DFT results

Calculations on PtCaRa₂O₆ (Fm3̄m, #225) with r2SCAN yield an a of 8.467 Å.